With DFT (r2SCAN), we obtain for Co₃BO₆ (Pnma) an enthalpy of formation of -1.61 eV/atom.

Calculations on K₆Cu₅O₆ (Cmmm) with r²SCAN+U (remark: the magnetic order is undecided) yield a magnetization M of 0.06 μB per atom.

With hybrid DFT (HSE06), we obtain for Si₈Sb₆As₈Te₉ (P312) a computed energy band gap of 0.94 eV.

Calculations on AuHgIn (R3̄m) with r²SCAN, for the best-conducting or the mean polarisation yield a lowest plasmon excitation energy (polarization-averaged or polarized along the best-conducting direction) of 8.47 eV.